According to rev-vdW-DF2, the reaction SiCl2N(CH3)2* → SiClN(CH3)2* + Cl* on Si-terminated ZrSi2(021) (axes c < a < b) (remark: not checked against measurements) has a reaction energy (each species adsorbed separately) of -0.61 eV.

According to r2SCAN-D4/SMD//B3LYP-D4, the HF-assisted hydrolysis of the Ge–F bond of [GeF$_4$-F]⁻ in aqueous solution (associative attack at 1 molar etchant, with 3 more water molecules included explicitly) (remark: this method missed its lab check) has a Gibbs energy barrier at 25 °C (largest rise from the reactants or any minimum reached first) of 57.5 kJ/mol and a log10 of the Eyring rate per bond in s⁻¹ (25 °C, 1 mol/L of etchant) of 2.7.

At the DFT-HSE06 level, an N dangling bond (backed by three Ga) with added H near the interface of Al2SiO5 on GaN(0001) (1.3 Å into the GaN from its (000-1) nitrogen-face interface with Al$_2$SiO$_5$ (interface 2)) (remark: one site in one model; a lower structure may be missing; not checked against measurements) shows a binding energy (positive if bound) relative to interstitial H 5.1 Å into the GaN (Fermi level at the VBM of GaN) of 1.95 eV, a binding energy (positive if bound) relative to interstitial H 5.1 Å into the GaN (Fermi level at mid-gap of GaN) of 3.29 eV and a binding energy (positive if bound) relative to interstitial H 5.1 Å into the GaN (Fermi level at the CBM of GaN) of 2.41 eV.

According to TASK on r2SCAN geometries, InGaZnO4 (R3m) with Se on 2.78% of the O sites (1.4×10²¹ cm⁻³) (crystal with Ga and Zn in separate layers, periodic array of neutral dopants, site beside 1 Ga and 3 Zn, at the undoped r2SCAN lattice, site symmetry m, no spin-orbit coupling) (remark: not checked against measurements; another form is close in energy, and other methods may prefer it; the valence band edge is ill-defined) has a calculated mean energy of the Se p level in the gap (above the valence band edge) of 0.27 eV, a calculated bottom of the Se p level in the gap (above the valence band edge) of 0.03 eV, a calculated top of the Se p level in the gap (above the valence band edge) of 0.49 eV, a filling of the Se p level in the gap of 100 % and a share on Se of the Se p level in the gap of 32 %.

At the r2SCAN+rVV10 level, the removal of one surface atom as H2O(g) on initially bare bixbyite Y2O3(111), after adsorbing 1.5 HF per nm² (1.94 nm² cell) (remark: not checked against measurements; an upper bound) shows a removal energy (at the easiest site found, with any ligands taken from the surface) of 3.38 eV.

According to PBE0-D3(BJ)//ωB97X-D3(BJ), the gas-phase dissociative electron attachment e⁻ + PdCp(allyl) → PdCp + allyl⁻ (remark: not checked against measurements; a structure keeps a stray imaginary mode) has a thermochemical threshold energy at 0 K of 2.53 eV.

According to DFT-r2SCAN, hafnium oxide (HfO$_2$) (P2$_1$/c) (baddeleyite cell with a < b < c and β = 100°, tensile strain along [010] under uniaxial-stress conditions) has a distance between the Hf-O neighbours that the load stretches most (at 10% tensile strain) of 2.419 Å, a distance between the Hf-O neighbours that the load stretches most (at 10.9% tensile strain) of 2.482 Å, a distance between the Hf-O neighbours that the load stretches most (at 11.2% tensile strain) of 2.517 Å and a distance between the Hf-O neighbours that the load stretches most (at 11.6% tensile strain) of 2.552 Å.

According to HSE06 ΔSCF, a Si atom (bonded to 1 H at 1.48 Å, 1 O at 1.75 Å and 2 Si at 2.29 to 2.33 Å; bonded to the added H; 1.8 Å into the Si from the interface) at a regular Si-Si bond with added H (charge +1; 1.1 Å into the Si from the interface) in a stack of SiO2 on Si(001) (model 3) (remark: atoms' shifts narrowly missed their lab check; one small model of the interface; the named bond stays whole, and another breaks; the frozen core made Si's shifts 12% too large in test molecules) has a core-level Si 2p binding-energy shift (relative to the same atom without the defect) of 0.94 eV.